First-principles data

corundum-type Ga2O3, Ca_Ga by r²SCAN → unpaired electrons (charge +1) 0.0, unpaired electrons (charge 0) 1, unpaired electrons (charge -1) 0.0
α-Al2O3 (R-3c), As_Al, M_tot = 1 μ_B at q = -3, M_tot = 0 μ_B at q = -4, metastable state at q = -3 by DD-r2SCAN + one-dimensional multiphonon theory with HSE06 coupling (remark: one charge is never the lowest (negative U); an unsure charge correction; the carrier changes its orbital on the way; other routes probably dominate; the repulsion is overstated; such values missed their lab check badly, and real capture can be far faster) → direct multiphonon capture cross-section at 300 K (electron capture at charge -3) 7.1e-24 cm²